| compound | symmetry | case | functional | remark | energy of formation [eV] |
|---|---|---|---|---|---|
| Zr$_{2}$TiC$_{3}$ | I4/mmm | $\mathrm{V_{Ti}}$[0] center, supercell size: 30 atoms, reference: pure elements | HSE | doubtful: it includes the strain energy of another functional's geometry | 9.68 |
| Nb13Au3 | Pmmm | neutral Au-on-Nb antisite (site 3 of 6), 32-atom cell, Nb-rich | HSE | doubtful: it includes the strain energy of another functional's geometry | 0.76 |